Computed values

At the HSE06 hybrid DFT level, interstitial H in SiP2O7 (P63/m) shows a (-1/+1) thermodynamic transition level above the valence band edge of 4.73 eV and a (-1/+1) thermodynamic transition level below the conduction band edge of 3.45 eV.
At the DD-RSH-CAM level, Nb on the W site in Y2WO6 (P212121, #19) shows a (-1/0) thermodynamic transition level above the valence band edge of 2.19 eV and a (-1/0) thermodynamic transition level below the conduction band edge of 4.05 eV.
At the r²SCAN with HSE06 band edges level, a Li vacancy in Li2CdSnS4 (Pmn21, #31) (remark: further charges may be stable) shows a (-1/0) thermodynamic transition level above the valence band edge of 1.03 eV and a (-1/0) thermodynamic transition level below the conduction band edge of 2.04 eV.
According to HSE06 hybrid DFT, Sb on Y's site in cubic Y2O3 (Ia-3) (site 8a at 0 0 0) has a (0/+2) thermodynamic transition level above the valence band edge of 3.19 eV, a (0/+2) thermodynamic transition level below the conduction band edge of 2.46 eV, a (-2/0) thermodynamic transition level above the valence band edge of 4.53 eV and a (-2/0) thermodynamic transition level below the conduction band edge of 1.12 eV.
At the HSE06 hybrid DFT level, interstitial H in GeAsSe (Pnna) shows a (-1/+1) thermodynamic transition level above the valence band edge of 1.74 eV and a (-1/+1) thermodynamic transition level below the conduction band edge of 0.57 eV.
According to HSE06 hybrid DFT, K on the Ba site in BaAg2GeSe4 (I222, #23) has a (-1/0) thermodynamic transition level above the valence band edge of 0.04 eV and a (-1/0) thermodynamic transition level below the conduction band edge of 0.89 eV.
At the HSE06 hybrid DFT level, Mg on the In site in Sr3In2P4 (Pnnm, #58) (remark: further charges may be stable) shows a (-1/0) thermodynamic transition level above the valence band edge of 0.02 eV and a (-1/0) thermodynamic transition level below the conduction band edge of 1.31 eV.
At the r²SCAN+rVV10 with HSE06 band edges level, an O vacancy in AgVO3·H2O (Pnma, #62) (4c position, (x, y, z) = (0.45, 0.25, 0.84)) shows a (+1/+2) thermodynamic transition level above the valence band edge of 1.37 eV, a (+1/+2) thermodynamic transition level below the conduction band edge of 1.96 eV, a (0/+1) thermodynamic transition level above the valence band edge of 1.75 eV, a (0/+1) thermodynamic transition level below the conduction band edge of 1.58 eV, a (-1/0) thermodynamic transition level above the valence band edge of 2.05 eV and a (-1/0) thermodynamic transition level below the conduction band edge of 1.28 eV.
At the PBE0 level, O on N's site next to P on Si's site in beta-Si3N4 (P63/m) (remark: some electrons of O_N–P_Si(-4) may be the host's own; O_N–P_Si(-4) may not be converged) shows a (-4/-2) thermodynamic transition level above the valence band edge of 5.80 eV.
At the r²SCAN with HSE06 band edges level, La on Ba's site in scheelite-type BaMoO4 (I41/a) (remark: further charges may be stable) shows a (0/+1) thermodynamic transition level above the valence band edge of 4.24 eV and a (0/+1) thermodynamic transition level below the conduction band edge of 1.34 eV.
At the HSE06 hybrid DFT level, Hg vacancy in MgHgTe2 (I-42d) (remark: further charges may be stable) shows a (0/+2) thermodynamic transition level above the valence band edge of 0.42 eV, a (0/+2) thermodynamic transition level below the conduction band edge of 1.21 eV, a (-2/0) thermodynamic transition level above the valence band edge of 0.59 eV and a (-2/0) thermodynamic transition level below the conduction band edge of 1.04 eV.
According to DD-RSH-CAM, interstitial H in Ba3Hf2O7 (I4/mmm) has a (-1/+1) thermodynamic transition level above the valence band edge of 4.25 eV and a (-1/+1) thermodynamic transition level below the conduction band edge of 2.16 eV.